Formula, Space group, Case, Theory, Remark, Theoretical smallest direct gap [eV]
ordered In0.2Ga0.2Al0.6P, No. 44, "(100) surface plane, d_slab = 7.8 Å", SCAN+rVV10, -, 1.980
RhSrO6I, No. 149, "(11-20) surface plane, d_slab = 5.2 Å", HISS+SOC, -, 3.399
GaI2, No. 5, -, DFT-HSE06, -, 3.482
ordered Cd0.6Hg0.2Zn0.2S, No. 160, -, DFT-r2SCAN, -, 0.992
GaCdSbTe, No. 160, "(11-20) surface plane, d_slab = 8.8 Å", DFT-HSE06, -, 1.839
ordered SnS1.5Se0.5, No. 8, "nanosheet, thickness of 2 layers", r²SCAN+D3(BJ), -, 1.423
RhZrAs, No. 216, "(110) surface plane, d_slab = 10.7 Å", WC, doubtful: the gap is so narrow that the bands may be crossed or inverted, 0.035
Hg4PbSe5, No. 44, "(100) surface plane, d_slab = 4.4 Å", HISS, -, 2.619
Na2TlNbO4, I-42m, "(100) surface, 14.7 Å film", DFT-HSE06, -, 3.697
ordered In0.5Al0.5Se, No. 15, -, HISS, -, 1.519
InSnRbCl6, No. 149, "(11-20) surface plane, d_slab = 7.0 Å", DFT-HSE06, -, 4.601
YHOS, P21/m, "(010) surface, 3.9 Å film", DFT-r2SCAN, -, 3.535